Simulation summary

Task: estimate the r²SCAN+rVV10 result for a single W adatom at a close-packed step on the Ag(100) surface (remark: the adatom is metastable, as it's lower once it enters or rearranges the surface).
Answer: distance to the nearest Ag atom at the step's foot 2.77 Å, Bader charge at the step's foot 0.32 e and absolute Hirshfeld spin magnetic moment at the base of the step 3.85 μB